orthorhombic Cd₂SiAs₄ (Pnma); r2SCAN; distance to the next valence band: 0.35 eV